Zr2OsSi2 (P4/mbm) by r2SCAN => abs. cross section per particle volume (small sphere in water, 400–700 nm) 11 μm²/μm³, abs. cross section per particle volume (small sphere in water, 700–1350 nm) 3.2 μm²/μm³
Au8ZnSn2 (C2/m) by r2SCAN => abs. cross section per particle volume (small sphere in water, 400–700 nm) 19 μm²/μm³, abs. cross section per particle volume (small sphere in water, 700–1350 nm) 2.5 μm²/μm³
Ca3NiGe3 (C2/m) by r2SCAN => abs. cross section per particle volume (small sphere in water, 400–700 nm) 15 μm²/μm³, abs. cross section per particle volume (small sphere in water, 700–1350 nm) 8.1 μm²/μm³
TiNi3Al2 (P4/mmm) by r2SCAN => abs. cross section per particle volume (small sphere in water, 400–700 nm) 17 μm²/μm³, abs. cross section per particle volume (small sphere in water, 700–1350 nm) 8.6 μm²/μm³
Mg6Ag2Zn (P-3m1) by r2SCAN => abs. cross section per particle volume (small sphere in water, 400–700 nm) 8.1 μm²/μm³, abs. cross section per particle volume (small sphere in water, 700–1350 nm) 2.3 μm²/μm³
CoPd2Te6 (C2/m) by r2SCAN+rVV10 => abs. cross section per particle volume (small sphere in water, 400–700 nm) 15 μm²/μm³, abs. cross section per particle volume (small sphere in water, 700–1350 nm) 3.8 μm²/μm³
Mg5Au4 (P63/mcm) by r2SCAN => abs. cross section per particle volume (small sphere in water, 400–700 nm) 13 μm²/μm³, abs. cross section per particle volume (small sphere in water, 700–1350 nm) 1.8 μm²/μm³
TaCu4Au5 (P4/mmm) by r2SCAN => abs. cross section per particle volume (small sphere in water, 400–700 nm) 24 μm²/μm³, abs. cross section per particle volume (small sphere in water, 700–1350 nm) 2.3 μm²/μm³
PdAg2Au8 (C2/m) by r2SCAN => abs. cross section per particle volume (small sphere in water, 400–700 nm) 29 μm²/μm³, abs. cross section per particle volume (small sphere in water, 700–1350 nm) 3.2 μm²/μm³
quadruple perovskite DyCu3Mn4O12 by r2SCAN+U => abs. cross section per particle volume (small sphere in water, 400–700 nm) 7.6 μm²/μm³, abs. cross section per particle volume (small sphere in water, 700–1350 nm) 3.4 μm²/μm³
MgHfZnGa (Pmmm) by r2SCAN => abs. cross section per particle volume (small sphere in water, 400–700 nm) 13 μm²/μm³, abs. cross section per particle volume (small sphere in water, 700–1350 nm) 5.8 μm²/μm³
Zr6AgO (P-1) by r2SCAN => abs. cross section per particle volume (small sphere in water, 400–700 nm) 15 μm²/μm³, abs. cross section per particle volume (small sphere in water, 700–1350 nm) 4.9 μm²/μm³
Sr2Ag3GaGe4 (P-4m2) by r2SCAN => abs. cross section per particle volume (small sphere in water, 400–700 nm) 17 μm²/μm³, abs. cross section per particle volume (small sphere in water, 700–1350 nm) 6.8 μm²/μm³
Y2RuZn (P4/mmm) by r2SCAN => abs. cross section per particle volume (small sphere in water, 400–700 nm) 19 μm²/μm³, abs. cross section per particle volume (small sphere in water, 700–1350 nm) 6.7 μm²/μm³
Pd2PtB (Pmmn) by r2SCAN => abs. cross section per particle volume (small sphere in water, 400–700 nm) 19 μm²/μm³, abs. cross section per particle volume (small sphere in water, 700–1350 nm) 4.3 μm²/μm³
BaIrAs2 (Cmcm) by r2SCAN => abs. cross section per particle volume (small sphere in water, 400–700 nm) 19 μm²/μm³, abs. cross section per particle volume (small sphere in water, 700–1350 nm) 9.0 μm²/μm³